formula; method; remark; energy separation to the next level [meV]
SiC with 8×10¹⁶ cm⁻³ P at +0.6% strain; VASP (PBEsol); the next with an even envelope; 32.2
GaAs (dopant: Ge, doping level: 1.3×10¹⁴/cm³, strain: +0.315%); VASP (PBEsol); the next with an even envelope; 10.5
Mg-doped GaP (1×10¹³ cm⁻³) under +0.6% strain; VASP (r2SCAN); the next with an even envelope; 33.3
strained Si (ε = −0.3%) doped to N_As = 1 × 10¹³ cm⁻³; VASP (r2SCAN); the next with an even envelope; 10.1